near-interface N dangling-bond defect (N bonded to two Si) with additional H in Si$_{2}$N$_{2}$O/Si(001), z = 0.4 Å into amorphous Si$_{2}$N$_{2}$O, with z = 0 at interface 1 by HISS (remark: one site in one model; the defect moves or rebonds away from this site; a lower structure may be missing; not checked against measurements) → E$_{bind}$ of H (isolated-atom reference, positive = stable against loss of the atom), same charge 0 with and without the atom 3.10 eV, E$_{b}$ vs. free H atom (E$_{F}$ = E$_{C}$ of Si, positive if bound) 3.10 eV